{"compound": "Br1 Gd3 S8 Si2", "space_group": "C2/c", "method": "DFT-r2SCAN", "C11 [GPa]": 71.5, "C12 [GPa]": 39.5, "C13 [GPa]": 32.8, "C22 [GPa]": 87.7, "C23 [GPa]": 48.7, "C33 [GPa]": 111}
{"compound": "As4 Si1 Sn1 Zn2", "space_group": "I-42m", "method": "DFT-r2SCAN", "C11 [GPa]": 107, "C12 [GPa]": 51.2, "C13 [GPa]": 51.0, "C33 [GPa]": 107, "C44 [GPa]": 53.4, "C66 [GPa]": 55.0}
{"compound": "Ag1 Au2 Cu2 Ga2", "space_group": "C2/m", "method": "DFT-r2SCAN", "Cu-site Vzz [×10²¹ V/m²]": 1.49, "asymmetry parameter η of the Cu EFG tensor": 0.90, "modulus of the copper nuclear quadrupole coupling e²Qq/h [MHz]": 7.91, "highest nuclear quadrupole resonance frequency of copper [MHz]": 4.46, "Ag-site Vzz [×10²¹ V/m²]": -6.69, "asymmetry parameter η of the Ag EFG tensor": 0.09}
{"compound": "Ti5Rh6Pd", "space_group": "Immm", "method": "DFT-r2SCAN", "mean atomic volume [Å³/atom]": 14.6}